formula; symmetry; case; theory; remark; result
ZnSn4SeTe4; I4mm; -; PBEsol; -; lowest optical phonon frequency at Γ (imaginary shown as negative) -79.91 cm^-1
tetragonal CoMgO2; P4/mmm, tetragonal; -; r2SCAN; "not the ground state; doubtful: the run may have ended in a false, metastable or unconverged electronic or spin state"; ΔHf -1.98 eV atom⁻¹
W3MoS4O4; Pm; -2% uniaxial strain along [100]; r2SCAN+D3(BJ); -; "total energy per atom referenced to zero strain 6.276 meV per atom; uniaxial stress (+ tensile, − compressive) -6.919 GPa"
stannite-type CuInMn2Se4; -; (001) biaxial strain, ε = -2.25%; LDA+U+SOC; -; "largest local magnetic moment (spin contribution) 4.493 μ_B; magnitude of the largest atomic orbital magnetic moment 0.007 μ_B"
Ti6AgTe2; P-62m; -; PBEsol; without LO-TO splitting; top zone-centre optical mode 290 cm^-1
orthorhombic CSi4; Imma, orthorhombic; -; PBEsol; -; atomic volume 16.3 A^3/atom
orthorhombic Al2BP3; Immm, orthorhombic; -; HSE06; -; atomic volume 14.0 A^3/atom
monoclinic LaNaSe4Sr2; P2/m, monoclinic; (001) biaxial strain, ε = -0.5%; PET-OMAD-S (machine-learned potential); -; atomic volume 28.7 A^3/atom
monoclinic NaPS2; Cc, monoclinic; -; r2SCAN+D3(BJ); doubtful: it includes the strain energy of another functional's geometry; ΔHf -0.79 eV atom⁻¹
rhombohedral BBrCd2ClO3Rb; R3, rhombohedral; -; LDA; doubtful: it includes the strain energy of another functional's geometry; ΔHf -1.80 eV atom⁻¹
orthorhombic BaPb3S4; Cmmm, orthorhombic; -1.6% uniaxial deformation along [010]; DSH; -; computed electronic band gap 1.36 eV
tetragonal TaTiZn4; P4/mmm, tetragonal; -; rev-vdW-DF2; -; density of states within about 0.2 eV of the Fermi energy 0.482 states/eV per atom